nitrogen incorporated in place of oxygen in the amorphous InGaZnO4 network, at an O site originally bonded to Zn at 1.91 Å, In at 2.16 Å, In at 2.16 Å, In at 2.29 Å | HISS (remark: a learned potential made the glass; not checked against measurements, and a related check on crystals missed; a single hole may be bound too weakly; one site in one model) | transition level below conduction band (+1/0): 1.85 eV | transition level below conduction band (0/-1): 1.26 eV | transition level above valence band (+1/0): 1.58 eV | transition level above valence band (0/-1): 2.17 eV